First-principles data

Calculations on AgLi<sub>3</sub>Cl<sub>4</sub> [I-42m] with PBEsol yield an incompressibility of 27 GPa.
With PET-OMAD-S (machine-learned potential), we obtain for AgAsSnS<sub>4</sub> [Imma] an incompressibility of 68 GPa.
With PET-OMat-S (machine-learned potential), we obtain for Al<sub>2</sub>Ga<sub>2</sub>YLa [P-3m1] an incompressibility of 61 GPa.
With EAM (force field), we obtain for CuAg<sub>5</sub> [P-3m1] an incompressibility of 109 GPa.
Calculations on HgZnSe2 [Cm] with PET-MAD-S 1.6 (machine-learned potential) yield an incompressibility of 53 GPa.
Calculations on Ti2MnFePt4 [Cmmm] with PET-OMat-S (machine-learned potential) yield an incompressibility of 114 GPa.
Calculations on Al<sub>2</sub>In<sub>2</sub>Sc<sub>3</sub>N<sub>7</sub> [R-3m] with PET-OMat-S (machine-learned potential) yield an incompressibility of 192 GPa.
With PBEsol, we obtain for Y4AgZn [P4/mmm] an incompressibility of 55 GPa.